Relaxed structures from a DFT study of Ga on Si's site next to interstitial O in SiC (P63mc)

They can include metastable forms and reference structures, such as a clean host or a free molecule. Learned potentials proposed many of the starting structures, and made any amorphous part.

A periodic cell (C200GaOSi199, charge +1), relaxed in HSE06:
401
Lattice="15.3642 0 0 -7.6821 13.3058 0 0 0 20.1129" pbc="T T T"
Si 6.146 0.001 0.001
Si 4.611 2.663 -0.001
Si 7.681 2.663 -0.001
Si 6.146 5.323 -0.001
Si 4.609 7.982 0
Si 7.682 7.982 0
Si -6.145 10.643 -0.002
Si -3.072 10.645 -0.001
Si 0 10.645 -0.001
Si 3.072 10.643 -0.002
Si 6.146 10.642 -0.001
C 0.001 0.003 1.879
C 3.075 0.004 1.882
C 6.146 0.004 1.887
C 9.216 0.004 1.882
C 12.29 0.003 1.879
C -1.536 2.671 1.874
C 1.54 2.668 1.877
C 4.61 2.666 1.884
C 7.681 2.666 1.884
C 10.751 2.668 1.877
C -3.079 5.334 1.87
C 0.006 5.334 1.87
C 3.075 5.327 1.883
C 6.146 5.326 1.885
C 9.217 5.327 1.883
C -4.612 7.99 1.882
C -1.536 7.991 1.879
C 1.539 7.99 1.882
C 4.61 7.986 1.886
C 7.681 7.986 1.886
C -6.146 10.647 1.883
C -3.073 10.649 1.885
C 0 10.649 1.885
C 3.073 10.647 1.883
C 6.146 10.645 1.883
Si 0.004 1.782 2.491
Si 3.075 1.778 2.507
Si 6.146 1.778 2.512
Si 9.216 1.778 2.507
Si 12.288 1.782 2.491
Si 1.538 4.442 2.504
Si 4.61 4.44 2.512
Si 7.682 4.44 2.512
Si 10.754 4.442 2.504
Si -1.536 4.458 2.48
Si -3.074 7.107 2.503
Si 0.001 7.107 2.503
Si 3.073 7.101 2.511
Si 6.146 7.099 2.513
Si 9.218 7.101 2.511
Si -4.609 9.763 2.51
Si -1.536 9.764 2.511
Si 1.536 9.763 2.51
Si 4.609 9.76 2.511
Si 7.682 9.76 2.511
Si -6.141 12.421 2.5
Si -3.072 12.423 2.512
Si -0.001 12.423 2.512
Si 3.068 12.421 2.5
Si 6.146 12.42 2.497
C 0.001 1.787 4.38
C 3.075 1.779 4.399
C 6.146 1.78 4.404
C 9.217 1.779 4.399
C 12.291 1.787 4.38
C 1.536 4.444 4.397
C 4.609 4.441 4.404
C 7.682 4.441 4.404
C 10.755 4.444 4.397
C -1.536 4.482 4.356
C -3.075 7.117 4.393
C 0.002 7.117 4.393
C 3.073 7.103 4.404
C 6.146 7.101 4.407
C 9.218 7.103 4.404
C -4.611 9.768 4.403
C -1.536 9.769 4.403
C 1.538 9.768 4.403
C 4.609 9.764 4.406
C 7.682 9.764 4.406
C -6.137 12.422 4.392
C -3.073 12.426 4.406
C 0 12.426 4.406
C 3.064 12.422 4.392
C 6.146 12.422 4.39
Si -1.536 2.722 4.935
Si 0.013 0.002 4.973
Si 3.075 0.008 5.023
Si 6.146 0.007 5.025
Si 9.216 0.008 5.023
Si 12.278 0.002 4.973
Si 1.541 2.668 5.01
Si 4.61 2.667 5.023
Si 7.681 2.667 5.023
Si 10.75 2.668 5.01
Si -3.076 5.347 5.003
Si 0.003 5.347 5.003
Si 3.073 5.328 5.022
Si 6.146 5.326 5.025
Si 9.218 5.328 5.022
Si -4.611 7.995 5.02
Si -1.536 7.997 5.018
Si 1.538 7.995 5.02
Si 4.609 7.987 5.025
Si 7.682 7.987 5.025
Si 6.146 10.648 5.021
Si -6.145 10.65 5.021
Si -3.073 10.653 5.024
Si 0 10.653 5.024
Si 3.072 10.65 5.021
C -1.536 2.756 6.794
C -0.002 0.01 6.876
C 3.065 0.007 6.915
C 6.146 0.006 6.914
C 9.226 0.007 6.915
C 12.293 0.01 6.876
C 1.541 2.665 6.898
C 4.61 2.665 6.911
C 7.681 2.665 6.911
C 10.75 2.665 6.898
C 3.073 5.328 6.91
C 6.146 5.326 6.912
C 9.218 5.328 6.91
C -3.077 5.355 6.885
C 0.004 5.355 6.885
C -4.613 8 6.907
C -1.537 7.999 6.906
C 1.54 8 6.907
C 4.609 7.989 6.914
C 7.682 7.989 6.914
C -6.15 10.659 6.912
C -3.074 10.654 6.912
C 0.001 10.654 6.912
C 3.077 10.659 6.912
C 6.146 10.651 6.918
Si 13.828 0.976 7.179
Si 1.529 0.898 7.535
Si 4.609 0.893 7.54
Si 7.683 0.893 7.54
Si 10.762 0.898 7.535
Si 0.023 3.589 7.501
Si 3.077 3.553 7.539
Si 6.146 3.551 7.541
Si 9.214 3.553 7.539
Si 12.269 3.589 7.501
Si -1.536 6.226 7.526
Si 1.542 6.228 7.531
Si 4.61 6.212 7.54
Si 7.681 6.212 7.54
Si 10.749 6.228 7.531
Si -3.074 8.88 7.538
Si 0.001 8.88 7.538
Si 3.075 8.879 7.538
Si 6.146 8.869 7.542
Si 9.216 8.879 7.538
Si -4.609 11.538 7.541
Si -1.536 11.538 7.541
Si 1.536 11.538 7.541
Si 4.613 11.538 7.532
Si 7.678 11.538 7.532
O 13.828 1.326 8.841
C 1.522 0.881 9.444
C 4.61 0.888 9.435
C 7.681 0.888 9.435
C 10.77 0.881 9.444
C 3.089 3.543 9.433
C 6.146 3.546 9.433
C 9.202 3.542 9.433
C 0.115 3.631 9.367
C 12.176 3.631 9.367
C -1.537 6.215 9.423
C 1.558 6.24 9.425
C 4.611 6.206 9.433
C 7.68 6.206 9.433
C 10.733 6.24 9.425
C -3.074 8.875 9.432
C 0.001 8.875 9.432
C 3.075 8.867 9.433
C 6.146 8.859 9.437
C 9.216 8.867 9.433
C -4.608 11.532 9.437
C -1.537 11.534 9.435
C 1.535 11.531 9.437
C 4.599 11.488 9.439
C 7.692 11.488 9.439
C 13.828 0.451 9.783
Si 0.034 5.363 10.036
Si 12.257 5.363 10.036
Si 1.546 2.676 10.053
Si 4.616 2.662 10.058
Si 7.675 2.662 10.058
Si 10.745 2.676 10.053
Ga -1.536 2.999 10.124
Si 3.076 5.322 10.052
Si 6.146 5.319 10.055
Si 9.215 5.322 10.052
Si -4.611 7.992 10.056
Si -1.537 7.987 10.052
Si 1.538 7.992 10.056
Si 4.607 7.974 10.058
Si 7.684 7.974 10.058
Si -6.119 10.615 10.067
Si -3.067 10.644 10.059
Si -0.006 10.643 10.059
Si 3.045 10.615 10.067
Si 6.146 10.612 10.074
Si -4.593 13.302 10.064
Si -1.536 13.304 10.058
Si 1.52 13.302 10.064
Si -7.513 13.172 10.213
Si 4.44 13.172 10.213
C 1.534 2.651 11.942
C 4.61 2.656 11.943
C 7.681 2.656 11.943
C 10.758 2.651 11.942
C -0.002 5.31 11.932
C 3.071 5.315 11.939
C 6.146 5.317 11.941
C 9.22 5.315 11.939
C 12.294 5.31 11.932
C -1.536 7.977 11.939
C 1.533 7.975 11.942
C 4.608 7.975 11.943
C 7.684 7.975 11.943
C 10.758 7.975 11.942
C -3.071 10.639 11.945
C -0.002 10.639 11.945
C -1.536 13.302 11.943
C 13.828 2.603 12.041
C -6.137 10.63 11.953
C 3.064 10.63 11.953
C 6.146 10.631 11.954
C -7.646 13.262 12.045
C -4.606 13.297 11.952
C 1.533 13.297 11.951
C 4.573 13.262 12.045
Si 0.02 1.756 12.611
Si 3.076 1.769 12.577
Si 6.146 1.77 12.575
Si 9.215 1.769 12.577
Si 12.272 1.756 12.61
Si -1.536 4.43 12.593
Si 1.536 4.428 12.571
Si 4.609 4.43 12.572
Si 7.682 4.43 12.572
Si 10.755 4.428 12.571
Si -3.07 7.086 12.57
Si -0.003 7.086 12.57
Si 3.07 7.087 12.572
Si 6.146 7.088 12.573
Si 9.221 7.087 12.572
Si -4.6 9.742 12.58
Si -1.536 9.749 12.574
Si 1.527 9.742 12.58
Si 4.603 9.742 12.583
Si 7.688 9.742 12.583
Si -6.106 12.386 12.632
Si -3.065 12.412 12.578
Si -0.007 12.412 12.578
Si 3.033 12.386 12.632
Si 6.146 12.385 12.625
C 0.009 1.76 14.491
C 3.074 1.767 14.467
C 6.146 1.769 14.465
C 9.217 1.767 14.467
C 12.282 1.76 14.491
C -1.536 4.428 14.475
C 1.536 4.427 14.463
C 4.609 4.43 14.462
C 7.682 4.43 14.462
C 10.755 4.427 14.463
C -3.072 7.088 14.461
C -0.001 7.088 14.461
C 3.072 7.09 14.463
C 6.146 7.091 14.464
C 9.22 7.09 14.463
C -4.605 9.748 14.468
C 1.532 9.748 14.468
C -1.536 9.75 14.464
C 4.607 9.751 14.472
C 7.684 9.751 14.472
C -6.13 12.402 14.502
C -3.07 12.413 14.468
C -0.003 12.413 14.468
C 3.057 12.402 14.502
C 6.146 12.406 14.497
Si 13.828 2.65 15.096
Si 1.542 2.656 15.096
Si 4.611 2.657 15.087
Si 7.68 2.657 15.087
Si 10.749 2.656 15.096
Si 0.003 5.317 15.089
Si 3.073 5.316 15.085
Si 6.146 5.317 15.085
Si 9.218 5.316 15.085
Si 12.288 5.317 15.088
Si -1.536 7.977 15.084
Si 1.534 7.974 15.086
Si 4.608 7.974 15.088
Si 7.683 7.974 15.088
Si 10.757 7.974 15.086
Si -3.07 10.638 15.089
Si -0.003 10.638 15.089
Si 3.066 10.628 15.104
Si 6.146 10.63 15.102
Si 9.225 10.628 15.104
Si -7.674 13.294 15.109
Si -4.598 13.301 15.102
Si -1.536 13.302 15.09
Si 1.525 13.301 15.102
Si 4.601 13.294 15.109
C 1.54 2.659 16.977
C 4.61 2.659 16.971
C 7.681 2.659 16.971
C 10.751 2.659 16.977
C 13.828 2.657 16.976
C 0.001 5.319 16.971
C 3.074 5.319 16.969
C 6.146 5.319 16.97
C 9.218 5.319 16.969
C 12.29 5.319 16.971
C -1.536 7.98 16.969
C 1.536 7.979 16.97
C 4.609 7.978 16.972
C 7.682 7.978 16.972
C 10.755 7.979 16.97
C -3.072 10.642 16.973
C -0.001 10.642 16.973
C 3.071 10.636 16.982
C 6.146 10.636 16.981
C 9.22 10.636 16.982
C -4.605 13.304 16.981
C -1.536 13.304 16.974
C 1.532 13.304 16.981
C 4.607 13.299 16.985
C 7.684 13.299 16.985
Si 1.54 0.885 17.606
Si 4.612 0.887 17.605
Si 7.679 0.887 17.605
Si 10.752 0.885 17.606
Si 13.828 0.883 17.606
Si 0.001 3.546 17.6
Si 3.076 3.547 17.601
Si 6.146 3.547 17.6
Si 9.216 3.547 17.601
Si 12.29 3.546 17.6
Si -1.536 6.207 17.597
Si 1.538 6.207 17.598
Si 4.61 6.205 17.6
Si 7.682 6.205 17.6
Si 10.753 6.207 17.598
Si -3.073 8.867 17.599
Si 0 8.867 17.599
Si 3.072 8.863 17.604
Si 6.146 8.863 17.604
Si 9.219 8.863 17.604
Si -4.607 11.528 17.605
Si -1.536 11.53 17.602
Si 1.534 11.528 17.605
Si 4.608 11.524 17.608
Si 7.683 11.524 17.608
C 1.538 0.888 19.493
C 4.611 0.889 19.494
C 7.68 0.889 19.494
C 10.753 0.888 19.493
C 13.828 0.887 19.493
C 6.146 3.55 19.491
C 0.002 3.55 19.488
C 3.075 3.55 19.49
C 9.216 3.55 19.49
C 12.29 3.55 19.488
C -1.536 6.211 19.486
C 1.54 6.211 19.486
C 4.61 6.209 19.49
C 7.681 6.209 19.49
C 10.752 6.211 19.486
C -3.074 8.872 19.489
C 0.001 8.872 19.489
C 3.074 8.869 19.492
C 6.146 8.868 19.493
C 9.217 8.869 19.492
C -4.609 11.532 19.493
C -1.536 11.533 19.492
C 1.536 11.532 19.493
C 4.609 11.53 19.495
C 7.682 11.53 19.495
Si 0.001 0 20.107
Si 3.075 0.001 20.11
Si 9.216 0.001 20.11
Si 12.29 0 20.107
Si -1.536 2.665 20.103
Si 1.539 2.664 20.107
Si 10.752 2.664 20.106
Si -3.076 5.327 20.102
Si 0.003 5.327 20.102
Si 3.074 5.324 20.11
Si 9.217 5.324 20.11
Si -4.61 7.985 20.109
Si -1.536 7.986 20.107
Si 1.537 7.985 20.109

A periodic cell (C200GaOSi199, net moment 1 μB), relaxed in HSE06:
401
Lattice="15.3642 0 0 -7.6821 13.3058 0 0 0 20.1129" pbc="T T T"
Si 9.22 0.003 -0.001
Si 12.29 0.003 -0.001
Si 10.755 2.663 -0.001
Si -3.073 5.322 0
Si 9.219 5.322 0
Si -4.609 7.982 -0.001
Si -1.537 7.983 -0.001
Si 1.536 7.985 -0.001
Si 4.609 7.985 -0.001
Si 7.682 7.983 -0.001
Si 3.073 10.647 0.001
C -0.004 0.007 1.876
C 3.073 0.011 1.873
C 6.149 0.007 1.876
C 9.22 0.005 1.884
C 12.29 0.005 1.884
C -1.538 2.667 1.882
C 1.53 2.674 1.867
C 4.616 2.674 1.867
C 7.684 2.667 1.882
C 10.755 2.665 1.885
C -3.074 5.326 1.886
C -0.003 5.33 1.881
C 3.073 5.331 1.878
C 6.148 5.33 1.881
C 9.219 5.326 1.886
C -4.609 7.985 1.884
C -1.537 7.987 1.883
C 1.536 7.989 1.885
C 4.61 7.989 1.885
C 7.683 7.987 1.883
C -6.147 10.648 1.878
C -3.072 10.648 1.878
C 0.002 10.649 1.882
C 3.073 10.649 1.886
C 6.144 10.649 1.882
Si -0.001 1.782 2.505
Si 3.073 1.8 2.477
Si 6.146 1.782 2.505
Si 9.219 1.779 2.513
Si 12.291 1.779 2.513
Si -1.537 4.441 2.513
Si 1.535 4.447 2.503
Si 4.611 4.447 2.503
Si 7.682 4.441 2.513
Si 10.755 4.439 2.515
Si -3.073 7.1 2.514
Si -0.001 7.103 2.512
Si 3.073 7.104 2.511
Si 6.146 7.103 2.512
Si 9.219 7.1 2.514
Si -4.609 9.76 2.501
Si -1.533 9.761 2.503
Si 1.537 9.763 2.514
Si 4.609 9.763 2.514
Si 7.679 9.761 2.503
Si -6.149 12.426 2.492
Si -3.069 12.426 2.492
Si 0.001 12.424 2.509
Si 3.073 12.424 2.513
Si 6.144 12.424 2.509
C 3.073 1.826 4.348
C 0.001 1.784 4.396
C 6.145 1.784 4.396
C 9.218 1.78 4.405
C 12.292 1.78 4.405
C -1.537 4.443 4.404
C 7.682 4.443 4.404
C 10.755 4.441 4.407
C 1.534 4.457 4.392
C 4.612 4.457 4.392
C -3.074 7.103 4.408
C -0.002 7.108 4.403
C 3.073 7.11 4.403
C 6.147 7.108 4.403
C 9.219 7.103 4.408
C -4.609 9.762 4.392
C -1.53 9.762 4.393
C 1.536 9.766 4.406
C 4.61 9.766 4.406
C 7.676 9.762 4.393
C -6.147 12.431 4.378
C -3.072 12.431 4.378
C 0.001 12.425 4.399
C 3.073 12.425 4.404
C 6.144 12.425 4.399
Si 3.073 0.065 4.931
Si -0.002 0.007 5.014
Si 6.148 0.007 5.014
Si 9.219 0.006 5.025
Si 12.291 0.006 5.025
Si -1.536 2.668 5.025
Si 1.535 2.687 5.004
Si 4.61 2.687 5.004
Si 7.681 2.668 5.025
Si 10.755 2.666 5.027
Si -3.073 5.327 5.028
Si -0.001 5.335 5.022
Si 3.073 5.337 5.019
Si 6.147 5.335 5.022
Si 9.219 5.327 5.028
Si -4.609 7.99 5.029
Si -1.537 7.991 5.026
Si 1.536 7.993 5.026
Si 4.61 7.993 5.026
Si 7.682 7.991 5.026
Si -3.062 10.648 4.985
Si 9.208 10.648 4.985
Si 0.001 10.653 5.026
Si 3.073 10.652 5.027
Si 6.145 10.654 5.026
C 3.073 0.109 6.771
C -0.003 0.004 6.898
C 6.148 0.004 6.898
C 9.218 0.003 6.911
C 12.291 0.003 6.911
C -1.536 2.667 6.911
C 1.532 2.697 6.884
C 4.613 2.697 6.884
C 7.681 2.667 6.911
C 10.755 2.664 6.913
C -3.073 5.327 6.915
C -0.003 5.339 6.907
C 3.073 5.34 6.906
C 6.149 5.339 6.907
C 9.219 5.327 6.915
C -4.609 7.99 6.922
C -1.541 7.997 6.913
C 1.535 7.994 6.912
C 4.611 7.994 6.912
C 7.687 7.997 6.913
C -6.142 10.655 6.881
C -3.077 10.655 6.881
C -0.008 10.652 6.916
C 3.073 10.651 6.914
C 6.154 10.652 6.916
Si -4.609 11.633 7.216
Si 1.52 0.928 7.504
Si 4.626 0.928 7.504
Si 7.683 0.89 7.541
Si 10.755 0.889 7.542
Si 13.827 0.89 7.541
Si -0.003 3.567 7.534
Si 3.073 3.565 7.528
Si 6.149 3.567 7.534
Si 9.218 3.55 7.542
Si 12.291 3.55 7.542
Si -1.538 6.218 7.542
Si 1.535 6.22 7.539
Si 4.61 6.22 7.539
Si 7.683 6.218 7.542
Si 10.755 6.21 7.546
Si -3.077 8.879 7.549
Si -0.002 8.877 7.544
Si 3.073 8.877 7.542
Si 6.147 8.877 7.544
Si 9.223 8.879 7.549
Si -1.549 11.542 7.542
Si 1.534 11.536 7.542
Si 4.612 11.536 7.542
Si 7.694 11.542 7.542
O -4.609 12.076 8.802
C 7.697 0.88 9.433
C 10.755 0.883 9.434
C 13.812 0.88 9.433
C 1.422 0.979 9.368
C 4.724 0.979 9.368
C 9.22 3.542 9.433
C 12.289 3.542 9.433
C -0.019 3.578 9.427
C 3.073 3.557 9.424
C 6.164 3.578 9.427
C -1.533 6.196 9.434
C 1.536 6.214 9.433
C 4.609 6.214 9.433
C 7.678 6.196 9.434
C 10.755 6.194 9.438
C -3.044 8.808 9.446
C 9.189 8.808 9.446
C 0.002 8.867 9.438
C 3.073 8.871 9.435
C 6.144 8.867 9.438
C -1.554 11.523 9.444
C 1.535 11.529 9.436
C 4.61 11.529 9.436
C 7.7 11.523 9.444
C -4.609 11.139 9.774
Si -0.001 0.013 10.047
Si 6.146 0.013 10.047
Si 1.506 2.696 10.037
Si 4.639 2.696 10.037
Si 9.223 -0.001 10.056
Si 12.287 -0.001 10.056
Ga 3.073 0.281 10.111
Si 7.683 2.658 10.051
Si 10.755 2.656 10.054
Si 13.827 2.658 10.051
Si -0.001 5.327 10.056
Si 3.073 5.325 10.052
Si 6.147 5.327 10.056
Si 9.216 5.312 10.057
Si 12.294 5.312 10.057
Si -1.514 7.948 10.065
Si 7.659 7.948 10.065
Si 1.54 7.983 10.058
Si 4.606 7.983 10.058
Si 10.755 7.958 10.067
Si 0.004 10.641 10.062
Si 3.073 10.643 10.057
Si 6.142 10.641 10.062
Si -2.957 10.518 10.182
Si 9.103 10.518 10.182
C 1.539 2.652 11.935
C 4.606 2.652 11.935
C 7.68 2.653 11.939
C 10.755 2.654 11.941
C 13.83 2.653 11.939
C 0.004 5.314 11.943
C 3.073 5.317 11.94
C 6.141 5.314 11.943
C 9.216 5.313 11.944
C 12.293 5.313 11.944
C 1.538 7.978 11.945
C 4.607 7.978 11.945
C 3.073 10.64 11.943
C -7.678 13.296 11.94
C -1.541 13.296 11.94
C 1.536 13.299 11.943
C 4.609 13.299 11.943
C -1.525 7.966 11.955
C 7.671 7.966 11.955
C 10.755 7.968 11.953
C -3.036 10.597 12.034
C 0.003 10.635 11.951
C 6.143 10.635 11.951
C 9.181 10.597 12.034
C -4.609 13.272 12.048
Si 0.004 1.765 12.568
Si 3.073 1.764 12.595
Si 6.142 1.765 12.568
Si 9.217 1.768 12.569
Si 12.293 1.768 12.569
Si -1.533 4.426 12.57
Si 1.539 4.424 12.569
Si 4.606 4.424 12.569
Si 7.679 4.426 12.57
Si 10.755 4.427 12.571
Si -3.068 7.083 12.579
Si 0.008 7.082 12.579
Si 3.073 7.089 12.572
Si 6.137 7.082 12.579
Si 9.213 7.083 12.579
Si -4.609 9.73 12.612
Si -1.506 9.727 12.623
Si 7.652 9.727 12.623
Si 1.541 9.752 12.575
Si 4.605 9.752 12.575
Si -6.154 12.4 12.598
Si -3.065 12.4 12.598
Si -0.002 12.413 12.572
Si 3.073 12.414 12.573
Si 6.147 12.413 12.572
C 0.001 1.767 14.463
C 3.073 1.774 14.481
C 6.144 1.767 14.463
C 9.218 1.769 14.462
C 12.292 1.769 14.462
C -1.535 4.429 14.463
C 1.537 4.428 14.462
C 4.608 4.428 14.462
C 7.681 4.429 14.463
C 10.755 4.43 14.463
C -3.071 7.089 14.471
C 0.004 7.087 14.469
C 3.073 7.09 14.464
C 6.141 7.087 14.469
C 9.216 7.089 14.471
C -4.609 9.745 14.493
C -1.52 9.74 14.499
C 7.666 9.74 14.499
C 1.539 9.752 14.467
C 4.606 9.752 14.467
C -6.155 12.404 14.487
C -3.064 12.404 14.487
C 0.001 12.412 14.466
C 3.073 12.414 14.464
C 6.145 12.412 14.466
Si 1.535 2.657 15.088
Si 4.61 2.657 15.088
Si 7.681 2.655 15.082
Si 10.755 2.656 15.083
Si 13.829 2.655 15.082
Si 0.002 5.314 15.085
Si 3.073 5.316 15.083
Si 6.143 5.314 15.085
Si 9.217 5.314 15.086
Si 12.292 5.314 15.086
Si -1.53 7.969 15.1
Si 1.539 7.978 15.088
Si 4.607 7.978 15.088
Si 7.676 7.969 15.1
Si 10.755 7.971 15.097
Si -3.066 10.633 15.102
Si 0.009 10.64 15.098
Si 3.073 10.641 15.087
Si 6.137 10.64 15.098
Si 9.211 10.633 15.102
Si -4.609 13.296 15.088
Si -1.534 13.299 15.091
Si 1.537 13.301 15.084
Si 4.609 13.301 15.084
Si 7.679 13.299 15.091
C 1.534 2.659 16.972
C 4.611 2.659 16.972
C 7.683 2.658 16.969
C 10.755 2.658 16.969
C 13.827 2.658 16.969
C 0 5.319 16.97
C 3.073 5.32 16.969
C 6.146 5.319 16.971
C 9.218 5.318 16.972
C 12.291 5.318 16.972
C -1.535 7.976 16.981
C 1.537 7.981 16.973
C 4.608 7.981 16.973
C 7.681 7.976 16.981
C 10.755 7.976 16.98
C -3.071 10.638 16.983
C 0.004 10.643 16.98
C 3.073 10.643 16.973
C 6.141 10.643 16.98
C 9.216 10.638 16.983
C -4.609 13.302 16.974
C -1.533 13.304 16.975
C 1.537 13.304 16.971
C 4.608 13.304 16.971
C 7.679 13.304 16.975
Si 1.535 0.885 17.597
Si 4.61 0.885 17.597
Si 7.684 0.886 17.599
Si 10.755 0.886 17.598
Si 13.826 0.886 17.599
Si -0.002 3.546 17.597
Si 3.073 3.547 17.596
Si 6.148 3.546 17.597
Si 9.219 3.545 17.598
Si 12.291 3.545 17.598
Si -1.537 6.203 17.603
Si 1.536 6.207 17.598
Si 4.609 6.207 17.598
Si 7.682 6.203 17.603
Si 10.755 6.203 17.602
Si -3.072 8.864 17.605
Si 0.001 8.868 17.603
Si 3.073 8.869 17.601
Si 6.144 8.868 17.603
Si 9.218 8.864 17.605
Si -4.609 11.528 17.602
Si -1.534 11.53 17.603
Si 1.539 11.532 17.603
Si 4.607 11.532 17.603
Si 7.68 11.53 17.603
C 1.535 0.89 19.487
C 4.611 0.89 19.487
C 7.685 0.89 19.489
C 10.755 0.889 19.49
C 13.825 0.89 19.489
C 9.22 3.549 19.49
C 12.29 3.549 19.49
C -0.004 3.551 19.486
C 3.073 3.551 19.485
C 6.15 3.551 19.486
C -1.538 6.209 19.492
C 1.535 6.211 19.489
C 4.61 6.211 19.489
C 7.684 6.209 19.492
C 10.755 6.208 19.493
C -3.073 8.869 19.494
C 0 8.871 19.493
C 3.073 8.872 19.492
C 6.146 8.871 19.493
C 9.219 8.869 19.494
C -4.609 11.533 19.491
C -1.535 11.533 19.492
C 1.538 11.534 19.493
C 4.608 11.534 19.493
C 7.681 11.533 19.492
Si -0.003 0.004 20.106
Si 3.073 0.004 20.103
Si 6.148 0.004 20.106
Si -1.538 2.664 20.11
Si 1.533 2.667 20.1
Si 4.613 2.667 20.1
Si 7.684 2.664 20.11
Si -0.002 5.324 20.11
Si 3.073 5.326 20.107
Si 6.147 5.324 20.11
Si -6.146 10.645 20.107
Si -3.072 10.645 20.107
Si 0.002 10.647 20.11
Si 6.144 10.647 20.11
